DFT results

Task: estimate the DFT-r2SCAN result for La2Ir2Zn3 in C2/m.
Answer: permittivity at 633 nm (ε1) 2.7 and permittivity at 633 nm (ε2) 18

Q: What does DFT-r2SCAN give for AcRhSiN in P4/nmm?
A: The permittivity at 633 nm (ε1) is 4.1 and the permittivity at 633 nm (ε2) is 4.2.

Q: What does DFT-r2SCAN give for ZrPdAuAl in P6_3mc?
A: The permittivity at 633 nm (ε1) is 13 and the permittivity at 633 nm (ε2) is 13.

Q: What does DFT-r2SCAN give for Sc6Ge2P3Se in C2/m?
A: The permittivity at 633 nm (ε1) is 4.8 and the permittivity at 633 nm (ε2) is 13.

Task: estimate the DFT-r2SCAN result for SrHgPb in P6_3mc.
Answer: permittivity at 633 nm (ε1) 1.7 and permittivity at 633 nm (ε2) 37

Task: estimate the r2SCAN+rVV10 result for Sr5Cd2Sb5F in Cmcm.
Answer: permittivity at 633 nm (ε1) 15 and permittivity at 633 nm (ε2) 3.8

Q: What does DFT-r2SCAN give for AgPd2Te3 in P-3m1?
A: The permittivity at 633 nm (ε1) is -5.5 and the permittivity at 633 nm (ε2) is 28.

Q: What does DFT-r2SCAN give for ScRh6Ir in Fm-3m?
A: The permittivity at 633 nm (ε1) is -29 and the permittivity at 633 nm (ε2) is 27.